Computed values

[DFT (r2SCAN)] TaFeCo2As2 (Pmc21): V/N = 13 Å3/atom
[DFT (PBEsol)] Zn3MgSe2S2 (Cmm2): Voigt–Reuss–Hill shear modulus = 26.18 GPa, E_VRH = 69.39 GPa, ν_VRH = 0.325, polycrystalline longitudinal sound velocity = 4.878 km s⁻¹, isotropic aggregate V_S = 2.482 km s⁻¹, θ_D from elastic constants = 297.3 K